## Ir2PtCu2Al3 in Cmm2, No. 35
DFT (PBEsol) results
remark: without LO-TO splitting
highest optical phonon frequency at Γ: 403 cm^-1